Simulation summary

Within PBEsol, a (010) film of CoNiSi2 (about 12 Å thick (on the ordered crystal's own axes)) is found to have a density of states within about 0.2 eV of the Fermi level of 0.492 states/eV per atom.